Calculations on the formation of [Ru(C2H3N)(H2O)5]³⁺ from [Ru(H2O)6]³⁺ and C2H3N in water with loss of H2O (ligand, in any protonation state: acetonitrile) with PBE0-D3(BJ)/SMD//B3LYP-D4 with no outer waters (remark: the same calculation in ωB97M-V/SMD missed its lab check; the method's mean absolute error on like measurements is 8.8 log units) yield a log10 of the complex formation constant at 25 °C of 6.4.
Calculations on TiSi2 (Fddd) (stoichiometric crystal, with a the shortest axis and c the longest) with r²SCAN + transition-state theory with r²SCAN vibrations (remark: this method missed its lab check on diffusion in compounds; leaves out a mechanism that could be faster; a lower path may exist) yield an E_a(D_f.u., ∥ a, 300 °C) for net transport of whole formula units, non-tracer of 4.84 eV, a log10[D_f.u. (cm² s⁻¹)] for net mass transport, not tracer diffusion, at 100 °C, ∥ a of -64.3, a log10[D_f.u. (cm² s⁻¹)] for net mass transport, not tracer diffusion, at 300 °C, ∥ a of -41.6, a log10[D_f.u. (cm² s⁻¹)] for net mass transport, not tracer diffusion, at 400 °C, ∥ a of -35.3, an a-axis Arrhenius prefactor of the formula-unit diffusivity for net mass transport, non-tracer of 8 cm²/s and a ΔV* for diffusion of whole formula units ∥ a (net transport, not tracer) of 0.72 atomic volumes.
Calculations on self-diffusion in bulk Rh with RPBE (remark: the same calculation in r2SCAN missed its lab check) yield an energy of formation of a Rh vacancy of 1.69 eV and an E_f(Rh_i) of 6.00 eV.
Calculations on the reaction [C2H5O]* + HfI4 → I* + [C2H5O]HfI3 at a full inhibitor layer of ethanol (bound by EtOH + OH* → C2H5O* + H2O; 5.9 per nm²), less one molecule per cell, on amorphous HfO2 with 6.7 OH per nm² (1.19 nm² cell) with HSE06-D3(BJ)//r²SCAN+rVV10 (remark: not checked against measurements; a lower path may exist; from a constrained structure, not a true saddle; one patch of a glass that a learned potential made; the top may be a constrained point on the way into the layer) yield an energy of the transition state with respect to the separated reactants of -0.50 eV.
Calculations on interstitial oxygen in amorphous In2O3 (at the position where it settles into a peroxide moiety at charge 0, one O bridging In atoms at 2.12 and 2.20 Å, the other bridging In atoms at 2.17 and 2.21 Å) with DD-PBE0 (remark: a learned potential made the glass; not checked against measurements, and a related check on crystals missed; one site in one model) yield a transition level ε(0/-2) measured down from the CBM of 0.52 eV and a transition level ε(0/-2) measured from the VBM of 2.15 eV.
With optB88-vdW//r²SCAN+rVV10, we obtain for the reaction [C5H4N]* + Mo(cht)(CO)3 → [C5H4N]Mo(cht)(CO)2* + CO (Mo(cht)(CO)3 = tricarbonyl(cycloheptatriene)molybdenum) at a full inhibitor layer of pyridine (bound by pyridine → C5H4N* + ½ H2; 4.6 per nm²) on clean Mo(110) surface (1.54 nm² supercell) (remark: not checked against measurements; a spectator ligand has slipped on or left its metal) a ΔE_rxn (separated reactants → adsorbed products) of 0.90 eV and a reaction energy including product desorption, relative to the separated reactants of 2.86 eV.
Calculations on a shorted FeCAP made of (111)-oriented Pca21 ZrO2 and (0001)-oriented, nitrogen-terminated WN electrodes (6 cation planes thick, NiAs-type WN strained to fit the film, abrupt single-domain model, polarization counted from cubic fluorite, at the interface that the polarization points toward) with r²SCAN+rVV10 (remark: not checked against measurements; an electrode reconstructed; the film reconstructed here) yield a N_contacts/A for O(film)–N(electrode) of 4.4 per nm², a smallest interatomic separation between film-side O and electrode-side N of 1.36 Å, a mean interfacial bond length between film O and electrode N of 1.36 Å, a N_contacts/A for Zr(film)–N(electrode) of 10.9 per nm², a smallest interatomic separation between film-side Zr and electrode-side N of 2.32 Å and a mean interfacial bond length between film Zr and electrode N of 2.45 Å.
Calculations on CH3CH(CH3)OH on Ru(0001) with detailed balance with unit sticking on r²SCAN+rVV10//rev-vdW-DF2 (remark: the same calculation in rev-vdW-DF2 missed its lab check on binding energies) yield a common logarithm of the desorption rate coefficient k_des in s⁻¹ at 200 °C of 5.3, a common logarithm of the desorption rate coefficient k_des in s⁻¹ at 300 °C of 7.2 and a common logarithm of the desorption rate coefficient k_des in s⁻¹ at 400 °C of 8.5.
With LAK on r²SCAN geometries, we obtain for an O atom (bonded to 1 Ga and 3 Zn; 3.02 Å from the defect) at an O vacancy (charge +2; the missing O was bonded to 1 In, 1 Ga and 2 Zn; nearest metals In at 2.4 Å, Zn at 2.5 Å, Zn at 2.8 Å, Ga at 3.0 Å and Ga at 3.3 Å) in amorphous 1:3:2 indium-gallium-zinc oxide (remark: such values missed their lab check; a learned potential made the glass) a C_Q(¹⁷O) of 2.10 MHz.
Calculations on a short-circuited Mo(111)/Hf0.5Zr0.5O2(111)/Mo(111) capacitor with the film in the ferroelectric Pca2_1 phase (6 cation layers thick, ordered alloy, bcc Mo strained to match the film, abrupt interfaces, single domain, polarization referenced to cubic fluorite) with PBEsol with a finer k-mesh on r²SCAN+rVV10 geometries (remark: the same calculation in HSE06 missed its lab check; the electrode is strained by up to 7.2%) yield an electron Schottky barrier height with polarization pointing away from the interface of 0.74 eV, a Schottky barrier for electrons Φ_Bn (P toward the contact) of 0.98 eV, a Schottky barrier for holes Φ_Bp (P away from the contact) of 3.30 eV and a Φ_p (P pointing toward the interface) of 3.06 eV.
Calculations on dissociation of adsorbed NH3 into adsorbed NH2 and an adsorbed H atom on Si-terminated MnP-type RhSi(011) (axes b < a < c) with harmonic transition-state theory on rev-vdW-DF2 (remark: this method missed its lab check on barriers) yield a base-10 logarithm of the forward reaction rate constant in s⁻¹ at 200 °C of 5.6, a base-10 logarithm of the forward reaction rate constant in s⁻¹ at 300 °C of 6.8, a base-10 logarithm of the forward reaction rate constant in s⁻¹ at 400 °C of 7.6, a 300 °C reverse rate constant per site at unit coverages, log10(k/s⁻¹) of 5.5 and a log10 of the reactive sticking coefficient at 300 °C of -0.1.
With harmonic transition-state theory on r²SCAN+rVV10//rev-vdW-DF2, we obtain for the reaction IrO(cod)* → IrO* + cod* on Ir(211) (cod: 1,5-cyclooctadiene) (remark: the same calculation in rev-vdW-DF2 missed its lab check on barriers) a base-10 logarithm of the forward reaction rate constant in s⁻¹ at 200 °C of 2.8, a base-10 logarithm of the forward reaction rate constant in s⁻¹ at 300 °C of 4.7, a base-10 logarithm of the forward reaction rate constant in s⁻¹ at 400 °C of 6.1 and a 300 °C reverse rate constant per site at unit coverages, log10(k/s⁻¹) of -1.5.
Calculations on CuO (P42/mmc) with rev-vdW-DF2 (remark: not checked against measurements; open d shells are described poorly without a U) yield an E_form of -0.7 eV/atom. In experiments on CuO (C2/c), the formation enthalpy is -37 kcal/mol (298 K).
With scalar-relativistic r²SCAN, we obtain for the isolated neutral As–Mo diatomic system (lowest potential curve found, separated-atom asymptote set to zero) (remark: not checked against measurements) an interatomic potential at 0.3 Å of 8744.7 eV, an interatomic potential at 0.35 Å of 5866.6 eV, an interatomic potential at 0.4 Å of 4065.8 eV, an interatomic potential at 0.45 Å of 2935.8 eV, an interatomic potential at 0.5 Å of 2151.1 eV and an interatomic potential at 0.6 Å of 1133.3 eV.
Calculations on the reaction C2H4(g) → C2H4* (addition to dangling bonds; one C atom bonds to each site) at the two atoms of one dimer (bare Ge and bare Ge) on hydrogen-passivated (2×1) reconstruction of the silicon (001) surface, outside the reaction site (2.36 nm² surface cell) with transition-state theory on RPBE//r²SCAN+rVV10 (remark: r2SCAN+rVV10 missed its lab check on barriers) yield a log10(rate/s⁻¹) per free site from the gas at 1 Torr, 400 °C of -0.2, a log10(rate/s⁻¹) per free site from the gas at 1 Torr, 600 °C of 0.3, a log10(rate/s⁻¹) per free site from the gas at 1 Torr, 800 °C of 0.7 and a log10(rate/s⁻¹) per free site from the gas at 1 Torr, 1000 °C of 0.9.
Calculations on aniline adsorbed on bare θ-TaN(0001), ending in Ta (non-dissociative adsorption, θ = 1.12 nm⁻²) with r²SCAN+rVV10 (remark: the surface is metastable, as it has a lower form) yield a shortest C(adsorbate)-Ta(surface) bond length of 2.11 Å, a shortest H(adsorbate)-Ta(surface) bond length of 2.28 Å, a shortest N(adsorbate)-Ta(surface) bond length of 2.27 Å, a largest C-C bond length change upon adsorption of 0.142 Å, a maximum change in C–N bond length upon adsorption of 0.069 Å and a maximum change in C–H bond length upon adsorption of 0.038 Å.